Simulation summary

| Compound | System | Functional | Remark | Contribution of the assigned motion to the band [%] |
|---|---|---|---|---|
| H/Si(111) at 1 ML coverage (one H atop each surface Si) | band of the rock of CH3 bonded to C (mixed with the C-C stretch of CH3 bonded to C; rock of CH3 bonded to N; the lower in wavenumber of 2 such; 3 modes per cell) at the reacting site after the step Si-H* + Hf(NEtMe)4 → Si-Hf(NEtMe)3* + HNEtMe, 1.2 nm² cell | r2SCAN+rVV10 | the product may have lower forms | 22 |
| Q³ α-cristobalite SiO2(101) surface (4.9 SiOH nm⁻²) | band of the bend of CH bonded to two C and Hf (mixed with the C-C stretch of CH bonded to two C and Hf; O-C stretch of CH3 bonded to O; the 2nd highest in wavenumber of 5 such; 6 modes per cell) at the reacting site after the step O-H* + Hf(MeCp)2Me(OMe) → O-Hf(MeCp)2(OMe)* + CH4, 1.6 nm² cell | r2SCAN+rVV10 | the product may have lower forms | 51 |